Calculations on anatase-type TiO₂ containing 1 interstitial H and 1 Ti-site Y for every 8 formula units (space group P1, lowest-energy configuration sampled, fully relaxed at zero pressure, a ≤ b in the parent anatase frame, single domain, strain held fixed, 0 K) with PBEsol (remark: the same calculation in r2SCAN+rVV10 missed its lab check; functionals disagree over twofold along one direction; the cell is polar, so this may be a frozen ferroelectric's response) yield a mean static dielectric constant ε_0 of 59.6, an ε_a(0) of 44.7, a static κ along the b axis of 109 and a c-axis static dielectric constant of 25.6.